Calculated properties

orthorhombic GdAlO₃, (100)-oriented surface, t_film = 10.6 Å / HSE06 / largest spin moment on one atom: 6.939 μB
Fe2Ge, (10-10) film, about 11 Å thick, with Ni for the outermost Fe / HSE12s (remark: doubtful) / work function: 4.4 eV
Hf2Si [I4/mcm], Y substituting for Hf, 1 in 16 / r2SCAN / lattice constant a: 6.591 Å / lattice constant c: 5.191 Å / mean distance from the doped site to its 15 nearest neighbours: 3.213 Å / change in volume per atom: 1.787 %
Cd₂Zn₂S₃Te [#160], (11-20)-oriented surface, t_film = 10.1 Å / HSE06 / electron affinity: 3.7 eV